DFT results

When CsBe2NpCl8 in R-3 is calculated with r2SCAN+rVV10, the ΔE_f is -2.1 eV per atom.
We ran DFT-r2SCAN on orthorhombic Co1 Cu1 Pt2 in Cmmm and found that its ΔE_f is -0.1 eV per atom.
We ran r2SCAN+rVV10 on monoclinic ordered SnSe0.8S0.2 in C2/m and found that its ΔE_f is -0.4 eV per atom.
When AgMnP2Se6 in C2 is calculated with r2SCAN+rVV10, the ΔE_f is -0.3 eV per atom.